We ran DFT (r2SCAN) on Ge5C [P21] (+1.5% uniaxial deformation along [010]) and found that its a-axis lattice constant is 5.583 angstrom, its cell parameter along the b axis is 6.218 angstrom, its c lattice constant is 5.985 angstrom, its mass per unit volume is 5.999 g/cm^3, its mean nearest-neighbour distance is 2.188 angstrom and its shortest bond length from C to its first coordination sphere is 2.031 angstrom.
We ran SCAN on Mo2AlRh [Cmmm] and found that its mean atomic volume is 14.6 Å³ per atom.
When ordered HfSi0.5Ge0.5O4 [I-4m2] is calculated with hybrid DFT (HSE06), the mixing enthalpy with respect to I41/amd HfSiO4 and I41/amd HfGeO4 is 5.982 meV per atom.
We ran DFT (LDA) on ordered KSnP0.5Sb0.5 [P3m1] and found that its ΔHf is -0.34 eV atom⁻¹.
We ran vdW-DF-cx on MgInAlO4 [R3m] and found that its Hill-averaged shear modulus GH is 60.31 GPa, its Young's modulus E in the Hill approximation is 160.1 GPa, its second-order elastic constant C11 is 236.4 GPa, its second-order elastic constant C12 is 124.8 GPa and its second-order elastic constant C13 is 103.6 GPa.
When ordered K0.25Rb0.75ClF [Amm2] (shear strain of +3.6% between the [001] and [100] directions) is calculated with MACE-MPA-0 (machine-learned potential), the frequency of the lowest Γ-point optical mode (negative values denote imaginary frequencies) is 51.63 cm⁻¹.
We ran GFN1-xTB (tight binding) on ordered In0.2Ga0.8As [I-4] (remark: without LO-TO splitting) and found that its highest-frequency Γ mode without LO–TO splitting is 239 cm⁻¹.
We ran DFT (r2SCAN) on stannite-type Cu2CdSnS4 and found that its bulk modulus B0 is 72 GPa.